Computed values

Within r2SCAN, a (010)-oriented surface of TiNbAl6 (No. 12) (7.6 Å film) is found to have a specific surface energy of 2.08 J/m².

O substituting for N (site 2 of 2) in Ti4N3 (R-3m) (1 in 12) was studied in rev-vdW-DF2 (remark: doubtful: the average over energy may be far from the value at the Fermi level itself, and can even change the other way), where its electronic DOS in a window of about ±0.4 eV centered on the Fermi energy equals 0.503 states/eV per atom.